Simulation summary

We ran GGA-PBEsol on a Rh$_{Ir}$ center in SrCa$_2$LaIr in P2/m (1 in 6) and found that its substitution energy is -0.02 eV. When a C$_{As}$ center (next to 2 Al and 2 Ga) in Ga$_5$Al$_3$As$_2$Sb$_6$ in Pm (1 in 4) is calculated with r²SCAN, the substitution energy is 2.75 eV. When a Ge$_{In}$ center in La$_3$InO in R$\bar{3}$m (1 in 7) is calculated with GGA-PBEsol, the substitution energy is -0.10 eV. When a Na$_{Nb}$ center in Nb$_2$C in P$\bar{3}$m1 (1 in 18) is calculated with PET-MAD-S 1.6 (machine-learned potential), the substitution energy is 3.48 eV. When a Bi$_{Sn}$ center in NpIrSn in P$\bar{6}$2m (1 in 9) is calculated with LDA (remark: doubtful: it includes the strain energy of another functional's geometry), the substitution energy is 0.86 eV. We ran GGA-PBEsol on a Te$_{As}$ center in BiAsSe in Pnma (1 in 8) and found that its substitution energy is 0.03 eV. When vanadium at the Cu position in Cu$_3$N in Pm$\bar{3}$m (1 in 24) is calculated with HSE06 (remark: doubtful: it includes the strain energy of another functional's geometry), the substitution energy is -0.21 eV. When a Pd$_{Au}$ center (site 1 of 2) in Au$_3$Ag$_{12}$Cu in P4/mmm (1 in 6) is calculated with HSE06, the substitution energy is -0.23 eV.